Calculated properties

m-hafnium oxide, Zr_Hf-Nb_Hf, charge 0, spin 1/2, about C1 symmetry, nucleus: Hf with 7 O at 2.04 to 2.24 Å, 3.41 Å from the atom with the most spin by r2SCAN on HSE06 geometries (remark: hardly checked against measurements for such a metal; the isotropic part lacks core polarization) -> A_iso(¹⁷⁷Hf) 19.9 MHz, ¹⁷⁷Hf anisotropic hyperfine parameter b (A∥ = a + 2b) 0.35 MHz